{"formula": "CsSc12Si2Te12", "sg": "P2/m", "xc": "r2SCAN+rVV10", "surface energy of the most stable facet and termination [J m⁻²]": 0.24, "work function ϕ of the energetically favoured termination of the easiest-to-form crystal face [eV]": 1.09}
{"formula": "cesium copper phosphide (CsCu6P2)", "sg": "P4/mmm, no. 123", "xc": "r²SCAN", "surface energy of the most stable facet and termination [J m⁻²]": 0.32}
{"formula": "Y8ON7", "sg": "Fm-3m", "xc": "r²SCAN", "surface energy of the most stable facet and termination [J m⁻²]": 1.14, "work function ϕ of the energetically favoured termination of the easiest-to-form crystal face [eV]": 1.65}
{"formula": "Ba2Sc10Mg6Zr14SiC19", "sg": "P-3m1, no. 164", "xc": "r²SCAN", "surface energy of the most stable facet and termination [J m⁻²]": 0.50, "work function ϕ of the energetically favoured termination of the easiest-to-form crystal face [eV]": 2.36}
{"formula": "lanthanum beryllium silicide (La4Be61Si6)", "sg": "P321, no. 150", "xc": "r²SCAN", "surface energy of the most stable facet and termination [J m⁻²]": 1.14, "work function ϕ of the energetically favoured termination of the easiest-to-form crystal face [eV]": 4.72, "exposed Si fraction on the most stable surface (top view) [%]": 88}